{"compound": "CdIn2SnAs3P", "space_group": "P1", "method": "DFT-HSE06", "remark": "doubtful: it includes the strain energy of another functional's geometry", "E − E(Cm order, 67% unlike pairs) [meV per atom]": 10.43}
{"compound": "Cu2CdSnS3Se", "space_group": "P1", "method": "r2SCAN-L", "remark": "doubtful: it includes the strain energy of another functional's geometry", "E − E(Cm order, 67% unlike pairs) [meV per atom]": 3.334}
{"compound": "Mg2AgGaTe3Se", "space_group": "Cm", "system": "Cm order with 50% unlike pairs", "method": "PET-OMat-S (machine-learned potential)", "E − E(Cm order, 67% unlike pairs) [meV per atom]": 14.05}
{"compound": "Cu2ZnSiSSe3", "space_group": "Cm", "system": "Cm order with 50% unlike pairs", "method": "DFT-r2SCAN", "E − E(Cm order, 67% unlike pairs) [meV per atom]": 2.351}